Simulation summary

1. amorphous Al2O3 with 7.2 F atoms/nm², surface F atom (bonded to Al; 1.5 Å below the surface's top heavy atom): r²SCAN on r²SCAN+rVV10 geometries (remark: one small patch, and a learned potential made the glass; the surface is metastable, as it has a lower form) ground-state partial charge on F from Bader analysis -0.84 e, final-state Bader charge of F, including the core-hole charge 0.02 e
2. hydroxylated m-HfO2(-111) slab with 2.3 singly coordinated and 2.3 bridge-bonded OH groups per nm² of surface, F atom (in CHF; bonded to C) of reacted CF2 (split into CHF (with H from the slab, on O) and F (on Hf)), 0.76 nm⁻² coverage: r²SCAN on r²SCAN+rVV10 geometries (remark: other products may be lower) ground-state partial charge on F from Bader analysis -0.65 e
3. H-terminated Si(100)-(2×1) (one H per dimer atom), F atom (bonded to Ta; F-Ta 1.87 Å; one of 4 alike) of intact adsorbed TaF5, 0.85 nm⁻² coverage: r²SCAN on r²SCAN+rVV10 geometries (remark: less sure, as electrons probably drifted into a level that the hole pulls down) final-state Bader charge of F, including the core-hole charge 0.06 e, ΔN_Bader of the adsorbate (core-hole state minus ground state, overestimates charge transfer) 0.16
4. α-quartz silica, vacancy–F defect pair (V_O–F_O), charge +1, atom: F with 2 Si at 1.73 to 1.83 Å, part of the defect: r2SCAN ground-state q_Bader(F) -0.89 e